When Ir2RhAl3 (Cmmm, No. 65) is calculated with PET-OMat-S (machine-learned potential), the formation enthalpy is -1.00 eV atom⁻¹.
When Zr2PtIrSi2 (Pmn21) is calculated with PET-OMAD-S (machine-learned potential), the atomic volume is 15.9 A^3/atom.